First-principles data

formula  symmetry  theory  enthalpy of formation [eV per atom]
Mg3ZnS4  I-42m, tetragonal  r2SCANh  -1.50
BeCdSi2P4  I-42m, tetragonal  DFT-PBE  -0.24